Simulation summary

[r2SCAN+U] ordered W0.5Mo0.5O2H [P-1]: bulk modulus B0 = 106 GPa
[DFT-r2SCAN] MgZnNiO3 [P3m1]: bulk modulus B0 = 191 GPa
[DFT-r2SCAN] Al2SnSe [I-42d]: bulk modulus B0 = 52 GPa
[DFT-r2SCAN] Tl3ReO6 [P-1]: bulk modulus B0 = 21 GPa
[r2SCAN+rVV10] RbPrCdSe3 [Cmcm]: bulk modulus B0 = 25 GPa
[r2SCAN+U] CdNiPd2O6 [Cmmm]: bulk modulus B0 = 206 GPa
[DFT-r2SCAN] Ta9Mo2Tc9 [Pmmm]: bulk modulus B0 = 272 GPa
[DFT-r2SCAN] CsAgSiTe3 [P213]: bulk modulus B0 = 10 GPa
[DFT-r2SCAN] Au4Cd3Zn [P4/mmm]: bulk modulus B0 = 111 GPa
[r2SCAN+rVV10] orthorhombic SiS2: bulk modulus B0 = 17 GPa
[r2SCAN+rVV10] ordered PbTe0.75S0.25 [R-3m]: bulk modulus B0 = 48 GPa
[DFT-r2SCAN] MgSb2Se2S2 [Pnma]: bulk modulus B0 = 24 GPa
[DFT-r2SCAN] MnPtGa [F-43m]: bulk modulus B0 = 118 GPa
[DFT-r2SCAN] WO3 [P6]: bulk modulus B0 = 82 GPa [observed: WO3 (P21/c): bulk modulus = 27 GPa]
[DFT-r2SCAN] Pd12P2H5 [Pmm2]: bulk modulus B0 = 166 GPa
[r2SCAN+U] Ba10PtV6O24 [P-3]: bulk modulus B0 = 60 GPa